According to r²SCAN, Fe1 Ru1 Si2 (P2₁) has a mass density of 7.21 g/cm3, a signed distance to the hull of all other phases (positive above) of 28 meV atom⁻¹, an energy of cohesion of 5.53 eV/atom and a total DOS at the Fermi energy of 0.38 per eV per atom.
According to r²SCAN, Al2 Au6 Mn1 (P-62m) has a cell volume per atom of 16.6 Å3/atom.